Simulation summary

KRbMg₃GeP₄ (P2) by HSE06 -> theoretical direct gap Eg,dir 2.031 eV
GaAlSeS (P3m1), -3% biaxial strain in the (0001) plane, other dimensions held by DD-r2SCANH -> theoretical direct gap Eg,dir 3.518 eV
Cs₃RbS₂ (P4̄m2), at 0.5 GPa by v2-sregTM -> theoretical direct gap Eg,dir 1.843 eV
MgCu2SiS2Se2 (Fmm2) by HSE06 -> theoretical direct gap Eg,dir 2.402 eV, direction-averaged hole mass mh (harmonic mean) 0.559 m₀, shear modulus (VRH average) 28.02 GPa, Hill Young's modulus EH 73.84 GPa, Poisson's ratio νH in the Hill approximation 0.318, vL (polycrystal) 5.077 km s⁻¹